Simulation summary

According to PBEsol, ZrScRh10 in C2/m, #12 (-0.75% uniaxial deformation along [100]) (remark: without LO-TO splitting) has a highest Γ-point phonon frequency of 255 1/cm.